First-principles data

A full inhibitor layer of butanal (bound by butanal → C4H7O* + ½ H2) on clean Pt(111) (5.4 molecules per nm² in a 1.67 nm² surface cell) was studied in r2SCAN+rVV10, where its mean C-Pt bond length to the surface equals 1.96 Å, its mean O-Pt bond length to the surface equals 2.26 Å, its mean Bader charge summed over the atoms of a molecule's largest adsorbed fragment equals -0.07 e and its μ_cell(inhibited) − μ_cell(uninhibited), positive for the positive end outward equals 1.63 e Å.